First-principles data

orthorhombic Cr2 Mg3 O8 (C222<sub>1</sub>, #20) / r²SCAN+U / m<sub>e</sub>*: 16.00 m0